Simulation summary

GaN, Ca_Ga-Al_Ga pair, charge +1, spin 1, about C1 symmetry, nucleus: Ga with 4 N at 1.92 to 1.96 Å, 4.05 Å from the atom with the most spin | PBEsol on HSE06 geometries (remark: the isotropic part lacks core polarization) | A_iso(⁶⁹Ga) -29.7 MHz | anisotropic part (A∥ − a_iso)/2 of the ⁶⁹Ga hyperfine interaction 1.12 MHz
beta-Ga2O3, Pt_Ga, charge 0, spin 1/2, on the Ga site with 6 O at a mean 2.00 Å, about C1 symmetry, nucleus: Ga with 6 O at 1.94 to 2.06 Å, 3.1 Å from the atom with the most spin | r2SCAN on HSE06 geometries (remark: the isotropic part lacks core polarization; in a test radical the isotropic part was over 25% off the all-electron value) | A_iso(⁶⁹Ga) -15.8 MHz | anisotropic part (A∥ − a_iso)/2 of the ⁶⁹Ga hyperfine interaction 0.51 MHz
GaP, Hf_Ga, charge 0, spin 1/2, about D2 symmetry, nucleus: Ga with 4 P at 2.35 to 2.37 Å, 3.92 Å from the atom with the most spin, mean of 4 alike | HSE06 (remark: the isotropic part lacks core polarization) | A_iso(⁶⁹Ga) 217 MHz | anisotropic part (A∥ − a_iso)/2 of the ⁶⁹Ga hyperfine interaction 4.67 MHz